DFT results

crystal; symmetry; case; functional; result
SiSSe; P-1; As at the S position, substituted fraction x = 1/12; DD-r2SCANH; "calculated energy of the lowest unoccupied state relative to the highest occupied state 2.510 eV; net magnetic moment of the simulation cell (spin only) 1 Bohr magnetons; maximum local spin moment 0.403 Bohr magnetons"
CdSe; Fm-3m; Sb substituting for Cd, 1 in 16; HSE; calculated energy of the lowest unoccupied state relative to the highest occupied state 0.000 eV
Cd2HgS3; P63mc; Sb at the Cd position (site 2 of 2), substituted fraction x = 1/12; HSE; calculated energy of the lowest unoccupied state relative to the highest occupied state 0.000 eV
AgGaTe2; I-42d; -; LDA; calculated energy of the lowest unoccupied state relative to the highest occupied state 0.134 eV